compound; theory; remark; result
CuAl2(110)/RuP2(101); r2SCAN+rVV10; this method failed a lab check: work of separation; ideal work of separation 2.84 J/m^2
Nb3Os on α-Ga2O3(11-20); r2SCAN with HSE06 band edges; this method failed its lab check; "Schottky barrier Φn 0.63 eV; Schottky barrier Φp 4.00 eV"
FeP2(101)/LiCl(100) heterojunction; r2SCAN+rVV10 with HSE06 band edges; -; "valence-band offset (FeP2 minus LiCl) 3.05 eV; conduction-band offset (FeP2 minus LiCl) -3.23 eV"
Mo3Ga(100)/rhombohedral Al2O3(01-12); r2SCAN+rVV10; -; "minimum interfacial distance 2.15 Å; dipole potential step across the interface 0.64 eV"
Rh(110)/cubic ZnS(110); r2SCAN+rVV10; -; "minimum interfacial distance 2.21 Å; dipole potential step across the interface -0.38 eV"
Sc0.6Ta0.4O1.9 gate dielectric on 4H-SiC; dielectric-dependent PBE0; a learned potential made the glass; calculated Eg,ins 5.772 eV
bcc W(110)/PrMg2(110); r2SCAN+rVV10; -; "ideal work of separation 2.97 J/m^2; minimum interfacial distance 2.71 Å; junction contact potential 1.47 eV"
La0.5Si0.5O1.5N0.17 gate dielectric on MoTe2 monolayer; r²SCAN; "a learned potential made the glass; this method failed its lab check"; "dielectric layer mass density 4.542 g/cm^3; ε_inf (insulator) 3.341"
Ge(111)/Th3N4(0001); r2SCAN+rVV10; -; minimum interfacial distance 1.88 Å
Si(111) covered by Ir2Si, with Ge segregated at the interface; r²SCAN; -; areal energy density of the interface -0.04 J/m^2
β-Ga2O3(001) covered by NbPtSi; r2SCAN with HSE06 band edges; this method failed its lab check; "Schottky barrier Φn 0.43 eV; Schottky barrier Φp 3.76 eV"
Mo(110) on VC(001) (rock salt structure); r2SCAN+rVV10; -; "ideal work of separation 4.23 J/m^2; interfacial work of adhesion (bounded above by 2γ of the metal) 4.23 J/m^2; Young's contact angle 75 deg; interfacial distance 1.46 Å"
Bi12SiO20(110)/AlGaAs2(112) [zincblende (110)]; r2SCAN+rVV10; -; "ideal work of separation 0.68 J/m^2; minimum interfacial distance 1.78 Å; dipole potential step across the interface -1.39 eV"
AlGaSb2(001) covered by Sc3Si5; r²SCAN; -; areal energy density of the interface 0.31 J/m^2
AlInAs2(112) [zincblende (110)]/CuAlTe2(110) heterojunction, fit 2; r2SCAN+rVV10 with HSE06 band edges; not checked against measurements; "valence-band offset (AlInAs2 minus CuAlTe2) -0.16 eV; conduction-band offset (AlInAs2 minus CuAlTe2) -0.88 eV"
β-NaFeO2-structured MgSiN2(100) with an Au(111) overlayer; r2SCAN+rVV10; -; interfacial distance 2.29 Å
Co2Si(001)/Rh(111); r2SCAN+rVV10; -; "ideal work of separation 4.64 J/m^2; minimum interfacial distance 2.35 Å; junction contact potential -0.50 eV"
Al0.7Ta0.3O1.31N0.33 gate dielectric on GaN; r2SCAN with hybrid band edges; a learned potential made the glass; hole tunneling barrier 0.436 eV
interface of Al0.9375In0.0625Sb with In0.375Ga0.625As0.125Sb0.875, (001) orientation, at the in-plane lattice constant of AlP0.0625Sb0.9375; HSE06 with spin–orbit coupling; -; "conduction-band offset (In0.375Ga0.625As0.125Sb0.875 minus Al0.9375In0.0625Sb) -0.719 eV; valence-band offset (Al0.9375In0.0625Sb minus In0.375Ga0.625As0.125Sb0.875) -0.408 eV; calculated energy gap of Al0.9375In0.0625Sb 1.421 eV; calculated energy gap of In0.375Ga0.625As0.125Sb0.875 0.294 eV"
RuAl(110)/Y2O3(110); r2SCAN+rVV10; -; "minimum interfacial distance 1.86 Å; dipole potential step across the interface 2.39 eV"
ζ-Fe2N-structured W2C(101) with a Ru(0001) overlayer; r2SCAN+rVV10; -; interfacial distance 1.86 Å
wurtzite-structured ZnO(10−10) with a CuZn(110) overlayer; r2SCAN+rVV10; this method failed a lab check: a work of adhesion's change between two substrates; "ideal work of separation 1.42 J/m^2; interfacial work of adhesion (bounded above by 2γ of the metal) 1.42 J/m^2; Young's contact angle 97 deg"
Rh(111) on MgTiO3(10−14) (ilmenite structure); r2SCAN+rVV10 with HSE06 band edges; -; Schottky barrier Φn 1.43 eV
Cr2AlC(0001)/Bi2Al4O9(010); r2SCAN+rVV10; this method failed a lab check: work of separation; ideal work of separation 2.22 J/m^2
IrO2(110)/orthorhombic BaTiO3(100); r2SCAN+rVV10; this method failed a lab check: work of separation; ideal work of separation 2.17 J/m^2
HfIr3(111)/Ti2AlC(0001); r2SCAN+rVV10; -; "ideal work of separation 5.71 J/m^2; minimum interfacial distance 2.57 Å; junction contact potential 0.18 eV"
Ti2N(210)/ZnO(10-10); r2SCAN+rVV10; -; "minimum interfacial distance 1.91 Å; dipole potential step across the interface -0.42 eV"
Si(110) covered by VSi2, with Sb segregated at the interface; r²SCAN; -; areal energy density of the interface 1.66 J/m^2
cubic ZrO2(111) (distorted by relaxation)/Pd(111); r2SCAN+rVV10; "an idealized interface; this method failed its lab check"; "frozen-ion inverse interfacial capacitance 0.1 m²/F; added EOT (electronic response only) 0.0 Å"
FeNi3(110)/Cu3Sn(100); r2SCAN+rVV10; -; "ideal work of separation 3.48 J/m^2; minimum interfacial distance 2.43 Å; junction contact potential -0.24 eV"
fluorite-structured CaF2(111) with a Co(0001) overlayer; r2SCAN+rVV10; this method failed a lab check: a work of adhesion's change between two substrates; "ideal work of separation 0.49 J/m^2; interfacial work of adhesion (bounded above by 2γ of the metal) 0.49 J/m^2; Young's contact angle 144 deg"
rock salt-structured ScN(001) with a Sr(001) overlayer; r2SCAN+rVV10; -; interfacial distance 2.66 Å